Computed values

Q: What does r²SCANh give for Na<sub>2</sub>S<sub>3</sub>Zr (space group C2/m, monoclinic)?
A: The width of the voltage window against Na is 1.81 V.

Task: estimate the r²SCAN+rVV10 result for Ac3MgAgAs4 (space group R3m).
Answer: density 7.19 g/cm³, energy above competing phases -2 meV/atom and cohesive energy 4.53 eV/atom

Task: estimate the DFT (r2SCAN) result for Li3ScNi2 (space group P3).
Answer: density 3.22 g/cm³, energy above competing phases 40 meV/atom, cohesive energy 3.22 eV/atom and states at Fermi level 0.52 per eV per atom

Q: What does DFT (r2SCAN) give for C<sub>2</sub>PtS<sub>2</sub>Sr<sub>5</sub> (space group Cm, monoclinic)?
A: The density is 4.25 g/cm³, the energy above competing phases is 74 meV/atom, the cohesive energy is 4.75 eV/atom and the states at Fermi level is 0.16 per eV per atom.

Q: What does r²SCAN+rVV10 give for Br<sub>2</sub>Ca<sub>2</sub>S (space group R-3m, rhombohedral)?
A: The density is 3.22 g/cm³, the energy above competing phases is 9 meV/atom and the cohesive energy is 4.46 eV/atom.

Task: estimate the DFT (r2SCAN) result for Ag<sub>2</sub>Ba<sub>2</sub>Te<sub>5</sub>W (space group R-3m, rhombohedral) (remark: the magnetic order is undecided).
Answer: net moment 0.00 μB per atom

Task: estimate the r²SCAN+rVV10 result for F<sub>6</sub>NbSn (space group P-1, triclinic).
Answer: calculated least direct gap 0.83 eV

Q: What does r²SCANh give for Mg<sub>2</sub>O<sub>12</sub>Pd<sub>3</sub>Ti<sub>2</sub> (space group P-1, triclinic)?
A: The volume is 11.0 Å³ per atom.

Task: estimate the DFT (r2SCAN) result for the (10-4) surface of CoSi (space group P21/c) (no spin).
Answer: work function 4.89 eV
In the lab, CoSi (P213) shows a work function of 4.87 eV (polycrystal).

Task: estimate the DFT (r2SCAN) result for Ti2BC (space group C2/m).
Answer: net moment 0.00 μB per atom

Q: What does DFT (r2SCAN) give for Fe<sub>5</sub>Sc<sub>3</sub>V (space group C2/c, monoclinic)?
A: The energy of formation is -0.15 eV per atom.

Task: estimate the DFT (r2SCAN) result for CrIr2Ag (space group Pmma).
Answer: largest atomic moment 2.83 μB, magnetisation 0.00 T, size of the spin polarisation at Fermi level 0.00 % and lead of parallel spins over the best other order -136 meV per magnetic atom

Task: estimate the DFT (r2SCAN) result for NScZr (space group R-3m, rhombohedral) (remark: the magnetic order is undecided).
Answer: net moment 0.03 μB per atom

Q: What does r²SCAN+rVV10 give for LaHfO2(AsO4) (space group P-1)?
A: The energy above competing phases is 23 meV/atom.

Task: estimate the r²SCAN+rVV10 result for MgSb4Te4 (space group R-3m).
Answer: net moment 0.00 μB per atom

Q: What does r²SCAN+rVV10 give for silica (space group R-3, rhombohedral)?
A: The density is 2.01 g/cm³, the energy above competing phases is 38 meV/atom and the cohesive energy is 6.52 eV/atom.
In the lab, SiO2 (amorphous, fused quartz glass) shows a density of 2.2 g/cm³ (293 K). In the lab, SiO2 (α-quartz, P3121) shows a cohesive energy of 6.416 eV per atom (298 K, atomisation enthalpy at 25 °C).